{"formula": "isolated Sb adatom on Au(100)", "xc": "r2SCAN+rVV10", "d(ad–Au), shortest, most stable site [Å]": 2.70, "elevation above the unadsorbed surface's outermost atom at the energetically lowest site [Å]": 1.65, "Bader charge at the preferred adsorption site [e]": 0.55, "abs(μ_spin) on the adatom (Hirshfeld, lowest site) [μ_B]": 0.00}